DFT results

compound & symmetry & system & method & remark & result \\
\hline
tetragonal SnAg$_{4}$Au$_{4}$(110) slab & I4/mmm & 12.6 Å thick & PET-OMat-S (machine-learned potential) & - & surface energy 0.91 J/m2 \\
hexagonal Al$_{5}$Ga(11$\bar{2}$0) slab & P$\bar{6}$m2 & 4.3 Å thick & DFT (PBEsol) & doubtful & work function 4.22 eV \\